Simulation summary

cubic Y2O3 in Ia-3, Fe on Y's site, charge +1, spin 2, on the Y site with 6 O at a mean 2.28 Å, about Ci symmetry, nucleus: Y with 6 O at 2.22 to 2.39 Å, 3.43 Å from the atom with the most spin, mean of 2 alike / hybrid DFT (HSE06) (remark: hardly checked against measurements for such a metal; the isotropic part lacks core polarization) / A_iso(⁸⁹Y) -1.69 MHz / ⁸⁹Y uniaxial hyperfine constant (A∥ − a_iso)/2 -0.26 MHz